First-principles data

Within r²SCAN + SOC, Rb3AgGe4 [#59] is found to have a valence spin splitting of 0.00 meV, a valence spin splitting coefficient α of 0.00 eV Å, a conduction spin splitting of 0.00 meV and a conduction spin splitting coefficient α of 0.00 eV Å. Within r2SCAN, Sc5TiZn6 [#65] (remark: metallic, and in good metals electrons carry most of the heat) is found to have a bulk over shear modulus of 1.82, a longitudinal sound speed of 5.37 km/s, a transverse sound speed of 3.02 km/s, a mean sound speed of 3.36 km/s, a Debye temperature of 382 K and a minimum lattice thermal conductivity of 0.93 W/(m K).